DFT-PBEsol run on SiC (space group P3m1, no. 156) finished: ΔE (vs. P63mc phase) = 1.00 meV/atom
DFT (LDA) run on InSeBr (space group P21/m, no. 11) (remark: doubtful: it includes the strain energy of another functional's geometry) finished: ΔE (vs. P63mc phase) = 6.78 meV/atom
CAM-B3LYP run on zinc-blende ZnS (remark: doubtful: it includes the strain energy of another functional's geometry) finished: ΔE (vs. P63mc phase) = 3.52 meV/atom